GaIn3Se4 (space group I-42m, No. 121) was studied in DFT (LDA) (remark: without LO-TO splitting), where its highest optical phonon frequency at Γ equals 255 1/cm. AuLiI4 (space group P21/c, No. 14) (+1.5% isotropic strain within the (001) plane) was studied in PBE+D3(BJ) (remark: doubtful), where its reciprocal of the direction-averaged inverse hole effective mass equals 1.051 mₑ. As measured, HfO2 (monoclinic, P21/c) at ambient pressure has a band gap of 5.7 eV. Within DFT-HSE06, c-hafnium oxide (at a pressure of 8 GPa) is found to have a calculated energy gap of 5.52 eV. NiCr3O6 (space group R3, No. 146) was studied in DFT-PBE (remark: not the ground state), where its largest on-site spin moment equals 2.689 Bohr magnetons. Within PBE+D3(BJ), Al2SeS (space group R3m, No. 160) (-1.2% isotropic strain within the (0001) plane) is found to have a unit-cell edge length a of 3.593 Å, a lattice parameter c of 48.26 Å, a volumetric mass density of 3.047 g/cm³, an average nearest-neighbor distance ⟨dNN⟩ of 2.370 Å, a distance from aluminum to the closest atom in its first coordination shell of 2.324 Å and a maximum first-shell bond length around aluminum of 2.572 Å. Within DFT-PBEsol, BiCuAuAg (space group P3m1, No. 156) (remark: doubtful) is found to have an average electron speed at the Fermi level of 8.788 10⁵ m/s. ZnCdMg2O4 (space group P3m1, No. 156) ((11-20)-plane biaxial strain: +2%, cell clamped out of plane) was studied in DFT-PBEsol, where its total energy per atom referenced to zero strain equals 8.243 meV per atom and its average in-plane normal stress (+ tensile, − compressive) equals 4.954 GPa. Within DFT-PBEsol, CuPt-ordered GaInAs2 is found to have a unit-cell edge length a of 4.160 Å, a lattice parameter c of 20.44 Å, a volumetric mass density of 5.438 g/cm³, an average nearest-neighbor distance ⟨dNN⟩ of 2.506 Å, a distance from arsenic to the closest atom in its first coordination shell of 2.459 Å and a maximum first-shell bond length around arsenic of 2.630 Å. Cr2O3 (space group R-3c) (+1.2% shear strain between [11-20] and [1-100]) was studied in rigid-ion Morse (force field), where its total energy per atom referenced to zero strain equals 0.495 meV per atom and its tangential stress equals 1.346 GPa. Within DFT-PBEsol, Pd2GeSi (space group Pmc21, No. 26) (applied [001]–[100] shear of +1.8%) is found to have an average nearest-neighbor distance ⟨dNN⟩ of 2.452 Å, a distance from palladium to the closest atom in its first coordination shell of 2.420 Å and a maximum first-shell bond length around palladium of 2.923 Å. Within DFT-PBEsol, Nb2NiCo3 (space group P63/mmc) is found to have an atomic volume of 12.3 Å³ per atom. Within PET-OMat-S (machine-learned potential), HCoSe2 (space group Cmcm, No. 63) is found to have a GH of 23.02 GPa, a Hill-averaged Young's modulus of 62.78 GPa, a ν (Hill average) of 0.364, a longitudinal sound speed in the polycrystalline material of 4.463 km s⁻¹, a shear sound speed (polycrystalline) of 2.066 km s⁻¹ and a Debye temperature (elastic) of 270.7 K.